DFT results

Compound  Space group  System  Method  Remark  Result
L12 Ni₃Ge  Pm3̄m  cell parameters taken from Mn₃Ge  DFT-LDA  -  electronic DOS in a window of about ±0.2 eV centered on the Fermi energy 0.604 states/eV per atom; average Fermi velocity 1.415 10⁵ m/s; largest atomic spin magnetic moment 0.000 μB
monoclinic Pb₂YNbO₆  C2/m  -  HSE06 hybrid DFT  -  volume 14.3 A^3/atom
tetragonal Ru₂PtNiAl₄  P4mm  -  HSE06 hybrid DFT  without LO-TO splitting  highest-frequency Γ mode without LO–TO splitting 408 cm-1
trigonal Hf₃TiSe₇Te  P3m1  -  rev-vdW-DF2  -  electronic DOS in a window of about ±0.4 eV centered on the Fermi energy 0.232 states/eV per atom